DFT results

crystal  space group  system  method  μp at 600 K from AMSET [cm² V⁻¹ s⁻¹]  AMSET hole mobility along the second-best axis at 600 K [cm² V⁻¹ s⁻¹]  relative contribution of polar optical phonons to hole scattering in the pure crystal at 600 K [%]  Fröhlich scattering rate for holes in the pristine material at 600 K [per ps]  μp from AMSET at 600 K and 10¹⁹ holes/cm³ [cm² V⁻¹ s⁻¹]  electrical conductivity σ computed with AMSET for 10¹⁹ cm⁻³ hole doping at 600 K [S/cm]
Sn5TeS4  Cmc21  temperature: 600, bands: hse06, carriers: holes, doping: 19  AMSET without the carriers' screening of phonons (r2SCAN's bands fitted to HSE06's, with spin-orbit coupling)  40  32  87  105.5  35  57